formula & symmetry & system & functional & remark & result \\
\hline
cubic Nb$_{12}$SeS$_3$ & Fm$\bar{3}$ & - & GFN1-xTB (tight binding) & - & theoretical band gap 0.00 eV \\
hexagonal lithium gold carbide (LiAuC$_2$) & P$\bar{6}$m2 & Ag dopant on an Au site, 1 out of 12 & r2SCAN-L & doubtful: it includes the strain energy of another functional's geometry & substitution energy 0.54 eV \\
tetragonal lanthanum ruthenium iridium phosphide (LaRuIrP$_2$) & P4/nmm & (100)-oriented surface, film thickness 8.4 Å & DFT-PBEsol & - & work function 3.91 eV \\
tetragonal MoRuAl intermetallic & I4mm & (110)-oriented surface, film thickness 6.2 Å & DFT-r2SCAN & - & mean distance to the nearest neighbour 2.544 Å; distance between the film's outermost nuclei 4.484 Å; shortest distance between two atoms 2.508 Å \\
InAl2B & C2/m & - & DFT (LDA) & - & density of states within about 0.4 eV of the Fermi level 0.289 states/eV per atom \\
monoclinic GaIn$_2$Al$_3$N$_2$As$_4$ & Cm & - & PET-OMAD-S (machine-learned potential) & - & shear modulus (Hill average) 26.62 GPa; Young's modulus (Hill average) 70.88 GPa; highest zone-centre vibration of the computed cell 597.7 cm⁻¹; Poisson's ratio (Hill average) 0.332; Vickers hardness (empirical estimate) 4.019 GPa; longitudinal speed of sound in a polycrystal 4.608 km/s \\
tetragonal Hf$_3$Rh$_2$Co intermetallic & P4/mmm & - & HISS & doubtful: a missing or small moment may come from starting with too little spin, or none & density of states within about 0.4 eV of the Fermi level 0.622 states/eV per atom \\
orthorhombic Mg$_2$PtPd$_3$ intermetallic & Cmmm & (010)-oriented surface, film thickness 6.1 Å & optPBE-vdW & doubtful: it includes the strain energy of another functional's geometry & surface energy 1.43 J/m² \\
trigonal francium copper sulfide (FrCu$_3$S$_2$) & P$\bar{3}$m1 & neutral interstitial Li, 36-site supercell, all Δμ = 0 relative to the elemental phases & DFT-r2SCAN & - & formation energy 0.54 eV \\
IrNi$_4$ intermetallic & - & (100)-oriented film, around 8 Å thick, {310} surface in the parent cubic setting & vdW-DF-cx & - & work function 4.48 eV \\
tetragonal Ti$_2$TaMo$_3$ intermetallic & P4mm & - & DFT-PBEsol & without LO-TO splitting & highest zone-center phonon 270 cm⁻¹ \\
triclinic HfNb$_3$In$_2$ intermetallic & P1 & - & MACE-MPA-0 (machine-learned potential) & - & elastic Debye temperature 250.5 K \\